Ta5N3 [P-3c1]; DFT (r2SCAN); volume: 12.7 Å³/atom